* SiH<sub>2</sub>I<sub>2</sub>* → SiHI<sub>2</sub>* + H* on the Si-terminated NbSi<sub>2</sub>(10-12) surface with 3.9 N(CH<sub>3</sub>)<sub>2</sub>/nm² preadsorbed, 1.53 nm² of surface per periodic cell: r2SCAN+rVV10//rev-vdW-DF2 (remark: the same calculation in rev-vdW-DF2 missed its lab check on clean surfaces' barriers; the surface itself rearranges; a bond is so stretched that an adsorbate may be little more than its pieces; the layer rearranges into a higher form than its reference, and a lower one may exist; an adsorbed state may be short-lived; only an estimate, as no saddle converged) reverse activation barrier from the separately adsorbed products 1.12 eV
* decomposition of SiH<sub>2</sub>Cl<sub>2</sub>* to SiHCl<sub>2</sub>* + H* over Co/Si-terminated CoSi(100) in the presence of preadsorbed atomic chlorine (8.5 atoms/nm²), 1.17 nm² of surface per periodic cell: RPBE//rev-vdW-DF2 (remark: the surface itself rearranges; getting through the layer probably has a higher barrier) reverse activation barrier from the separately adsorbed products 0.02 eV
* HCOOH* → HCO* + OH* step on p-cymene-precovered Ru(0001) (0.6 cymene nm⁻²), 1.59 nm² cell, cymene: p-cymene: r2SCAN+rVV10//rev-vdW-DF2 (remark: the same calculation in rev-vdW-DF2 missed its lab check on clean surfaces' barriers; an adsorbed state may be short-lived) reverse activation barrier from the separately adsorbed products 0.80 eV
* CH<sub>3</sub>CH<sub>2</sub>I* decomposition to C<sub>2</sub>H<sub>5</sub>* and I* on the (110) face of molybdenum carrying 2.3 acetylacetonate groups per square nanometer, 1.75 nm² cell, acac: acetylacetonate: RPBE//rev-vdW-DF2 (remark: the layer rearranges into a higher form than its reference, and a lower one may exist; the layer has a lower arrangement that the search missed) reverse activation barrier from the separately adsorbed products 2.50 eV
* Si<sub>3</sub>H<sub>8</sub>* → SiH<sub>3</sub>SiHSiH<sub>3</sub>* + H* on the Si-terminated Mo<sub>3</sub>Si(110) surface with 3.0 CO/nm² preadsorbed, 1.35 nm² of surface per periodic cell: rev-vdW-DF2 (remark: this method missed its lab check on clean surfaces' barriers; an adsorbate has partly split) reverse activation barrier from the separately adsorbed products 0.70 eV
* the reaction N2H4* → 2 NH2* on Rh(111) precovered with 11.9 F per nm², 1.01 nm² cell: r2SCAN+rVV10//rev-vdW-DF2 (remark: the same calculation in rev-vdW-DF2 missed its lab check on clean surfaces' barriers; the layer rearranges into a higher form than its reference, and a lower one may exist; the slab's lower magnetic state isn't used) reverse activation barrier from the separately adsorbed products 1.82 eV